Calculated properties

With PBEsol, we obtain for tetragonal Cd2Pd9Ta [No. 123] a volume of 15 Å³ per atom.

With PBEsol, we obtain for Si_Cu in tetra-auricupride (AuCu) (1 of 16 replaced) a density of states within about 0.4 eV of the Fermi level of 0.311 states/eV per atom.

With PBEsol, we obtain for a (100)-oriented tetragonal CGaTi3 surface [No. 127] (5.8 Å thick) a density of states within about 0.2 eV of the Fermi level of 1.155 states/eV per atom.

With r2SCAN, we obtain for Fe_Mn in tetragonal GaGeMn [No. 129] (1 of 8 replaced) a density of states within about 0.4 eV of the Fermi level of 0.407 states/eV per atom, a spin polarisation near the Fermi level of -16.25 %, a net spin moment of the cell of 24.64 μB and a largest spin moment on one atom of 3.404 μB.

Calculations on a (110)-oriented tetragonal Cu4PtRh surface [No. 123] (7.7 Å thick) with PBEsol yield a density of states within about 0.2 eV of the Fermi level of 0.916 states/eV per atom.

With vdW-DF2, we obtain for a (010)-oriented orthorhombic ordered Mg0.25Zn0.75O surface [No. 63] (7.8 Å thick) (remark: doubtful: it includes the strain energy of another functional's geometry) a surface energy of 2.6 J/m².

Calculations on a (100)-oriented tetragonal Al2Se4Te surface [No. 87] (11.2 Å thick) with r2SCAN yield a surface energy of 0.2 J/m².

Calculations on a (110)-oriented tetragonal BeCN2 surface [No. 122] (13.6 Å thick) with r2SCAN+D4 yield an electron affinity of 2.0 eV.